DFT results

## TiTa₂Pt (Ama2, no. 40)
GGA-PBEsol results
K0: 224 GPa